Within evGW@r2SCAN, TiSe2Br2 (C2/m, No. 12) is found to have a computed band gap of 2.50 eV. Within GGA-PBEsol, Hf2MoCu (P4/mmm) is found to have a computed band gap of 0.00 eV.